Calculated properties

We ran r2SCAN+rVV10 on Rh_4 cluster on the clean α-Al2O3(0001) surface (lowest-energy flat-lying configuration) (remark: the flat form isn't level) and found that its shortest Rh-Rh bond length in the cluster is 2.36 Å, its distance to the nearest surface O atom is 2.21 Å, its Σq_Bader over the cluster atoms is -0.25 e, its total Hirshfeld spin moment of the cluster is 4.0 μB and its cluster/support interaction energy with the isolated cluster kept at its adsorbed geometry (positive for attraction) is 4.86 eV.

We ran LAK + Boltzmann transport on Ni-terminated δ-Ni2Si(001) with a flat, clean surface (cut with its top layer 0.38 Å above the next (Si) layer, primitive surface cell) (remark: the same calculation in r2SCAN missed its lab check on pure metals) and found that its diffuse scattering fraction 1 - p (0 for specular scattering) is 0.235, its resistivity size-effect coefficient per surface, Δρ × t, thick-film limit, average over current directions is 4.33 μΩ cm nm, its Δρ·d per surface, thick-film limit, I ∥ [010] is 5.62 μΩ cm nm, its Δρ·d per surface, thick-film limit, I ∥ [100] is 3.04 μΩ cm nm, its pre-relaxation diffuseness 1 - p of electron scattering (0 if perfectly specular) is 0.231 and its dρ/d(1/t) per surface in the thick-film limit for specularity parameter p = 0 is 18.38 μΩ cm nm.

We ran transition-state theory on r2SCAN+rVV10 on the reaction O-H* + HfCp(NMe2)3 → O-Hf(C5H5)(NMe2)2* + HNMe2 (HfCp(NMe2)3 = (cyclopentadienyl)tris(dimethylamido)hafnium) on amorphous SiO2 with 4.1×10¹⁴ OH/cm² (at a gas pressure of 10 Pa, in a 1.45 nm² simulation cell) (remark: this method missed its lab check on sticking probabilities; one patch of a glass that a learned potential made; the slab has a lower form) and found that its log10 of the site-normalised net rate (s⁻¹) at 150 °C, parallel reactions not considered is 4.1, its log10 of the site-normalised net rate (s⁻¹) at 250 °C, parallel reactions not considered is 4.1, its log10 of the site-normalised net rate (s⁻¹) at 350 °C, parallel reactions not considered is 4.0 and its log10 of the site-normalised net rate (s⁻¹) at 450 °C, parallel reactions not considered is 3.9.

We ran DD-RSH-CAM on a Se-for-As substitution (Se_As) in CuAu-ordered Ga0.5Al0.5As (alloy with an ordered atomic arrangement) and found that its d_min(Se–Al), q = -1 is 2.44 Å and its Δr(Se) from the lattice site, q = -1 is 0.08 Å.